{"compound": "In4Ga2AlAs7", "space_group": "R3m", "system": "neutral Al-on-Ga antisite (site 1 of 2), 56-atom cell, from the pure elements", "method": "r2SCAN+D4", "formation energy [eV]": -0.35}
{"compound": "SnNiMg14", "space_group": "Amm2", "system": "neutral Sn self-interstitial, 32-atom cell, μ_i = μ_i(pure element)", "method": "DFT (r2SCAN)", "remark": "doubtful: a label or description may not fit the structure that was computed", "formation energy [eV]": -0.05}